DFT results

DFT-HSE06 gives Rh incorporated on the Al sublattice in manganese aluminum (space group Pm3̄m) (1 in 16) a DOS within ~0.4 eV of EF of 0.299 states/eV per atom, a DOS spin polarization near EF of -40.12 % and a maximum local spin moment of 4.023 μB.

HISS+SOC gives the (110) surface of RuIrCuAl (space group P4mm) (10.1 Å film) a vacuum work function of 4.91 eV.

DFT-HSE06 predicts that BaCrS₂ (space group P4/nmm) (remark: doubtful) has a theoretical energy gap of 0.97 eV.

MACE-MPA-0 (machine-learned potential) gives HT-TiPtGe (space group Pnma) an E_f of -0.82 eV/atom.

r2SCAN+D3(BJ) gives the (010) surface of MgZn₄O₅ (space group Immm) (4.3 Å film) a specific surface energy of 1.12 J/m^2.

r2SCAN+rVV10 predicts that the (101) surface of Ta₅Mn₄Rh (space group P4/mmm) (11.8 Å film) has a DOS within ~0.2 eV of EF of 0.574 states/eV per atom, a DOS spin polarization near EF of -2.57 % and a maximum local spin moment of 4.081 μB.

DFT-PBEsol predicts that BaSr₃O₈ (space group Pmm2) has a volume of 18.0 Å³/atom.

r2SCAN+rVV10 predicts that Mg2Pt4Pd2B (space group I4/mmm) has a volume of 14.5 Å³/atom.

r2SCAN+D3(BJ) gives an atomically thin sheet of ThNAt (space group P4/nmm) (1 layer) an ionization energy of 5.88 eV.

MACE-MPA-0 (machine-learned potential) predicts that HfZr₅VSb₂ (space group Amm2) has a transverse elastic wave velocity in the polycrystal of 2.488 km s⁻¹ and an elastic Debye temperature θD of 296.9 K.

HSE06+D3(BJ) predicts that TaMo₃Se₄S₂Te₂ (space group Cm) has a theoretical energy gap of 0.00 eV.

DFT (LDA) gives Ba₄SbTe₂Br (space group I4/mmm) (remark: doubtful: it includes the strain energy of another functional's geometry) an E_f of -1.71 eV/atom.

DFT (LDA) gives a neutral Al-on-Ga antisite (site 3 of 3) in In2Ga3AlSb6 (space group Pm) (24-atom cell, from the pure elements) (remark: doubtful: it includes the strain energy of another functional's geometry) a ΔEf of -0.08 eV.

r2SCAN+rVV10 gives half-Heusler VRuSb a volume of 17.9 Å³/atom.

DFT-HSE06 gives the (100) surface of strontium trisulfide (space group Aea2) (13.5 Å film) an E_vac − E_CBM of 2.86 eV.

HISS gives CaPtAs (space group P6̄m2) (remark: doubtful) a DOS within ~0.4 eV of EF of 0.303 states/eV per atom.

DFT-HSE06 predicts that SrCrO4 (space group I41/a) has a theoretical Eg^dir of 4.085 eV.

BEEF-vdW predicts that the (100) surface of Zr₂Ge (space group P4/nmm) (9.8 Å film) has a theoretical energy gap of 0.00 eV.

DFT (LDA) gives the (010) surface of Y₆C₂NTe₃ (space group C2/m) (5.6 Å film) a DOS within ~0.2 eV of EF of 0.594 states/eV per atom.

DFT-r2SCAN gives Sn incorporated on the Cd sublattice in zinc blende cadmium selenide (1 in 16) a length of lattice vector a of 6.171 Å, an average distance from the dopant site to its 4 nearest neighbors of 2.864 Å and a relative change in mean atomic volume of 1.840 %.

DFT-r2SCAN gives the (100) surface of LaPt₃Sb (space group I4mm) (8.3 Å film) a mean distance to the closest neighbouring atom of 2.682 Å, a slab thickness d between the centres of the outermost atoms of 7.823 Å and a shortest interatomic distance d_min of 2.542 Å.

DFT-PBEsol predicts that the (101̄0) surface of Ba₂Pt₄InSn (space group P3̄m1) (8.0 Å film) has a vacuum work function of 3.60 eV.

DFT-HSE06 predicts that Ga incorporated on the Mg sublattice in MgNi₂O₄ (space group I4₁/amd) (1 in 4) (remark: doubtful: it includes the strain energy of another functional's geometry) has a substitution energy E_sub of 1.13 eV.

DFT-PBEsol gives CaMgRu₂O₆ (space group P312) (remark: not the ground state) a DOS within ~0.4 eV of EF of 0.541 states/eV per atom, a DOS spin polarization near EF of -0.96 %, a Voigt–Reuss–Hill shear modulus of 53.66 GPa, an isotropic Young's modulus in the Voigt–Reuss–Hill (VRH) scheme of 140.7 GPa, a highest Γ-point phonon frequency of the simulation cell of 672.0 cm⁻¹ and a maximum local spin moment of 0.469 μB.

PET-OMAD-S (machine-learned potential) gives Ti₃Mo (space group Imma) a frequency of the lowest Γ-point optical mode (negative values denote imaginary frequencies) of -55.96 cm⁻¹.

MACE-MPA-0 (machine-learned potential) predicts that the (100) surface of CdZn₄O₅ (space group I4̄) (11.0 Å film) has a specific surface energy of 1.25 J/m^2.

DFT-HSE06 gives Nb₂WGe₆ (space group C222) a bulk modulus K of 174 GPa.

r2SCAN+D3(BJ)-ATM predicts that the (100) surface of Ti2TaGe2 (space group P4/mbm) (6.8 Å film) has a specific surface energy of 2.73 J/m^2.

DFT-r2SCAN predicts that Fe₈Al₅ZnGe₂ (space group Amm2) (close pair) (remark: doubtful) has a shortest Zn···Zn pair distance d_min of 2.967 Å.

DFT-HSE06 gives KIrS₂ (space group R3m) a theoretical energy gap of 2.31 eV.

DFT-PBEsol predicts that KCdBi (space group P4/nmm) has a theoretical energy gap of 0.00 eV.

TPSSh predicts that InGa₇Sb₈ (space group Fmm2) has a theoretical widest band gap in the vicinity of the Fermi level of 0.516 eV and a theoretical E_LUMO − E_HOMO of 0.516 eV.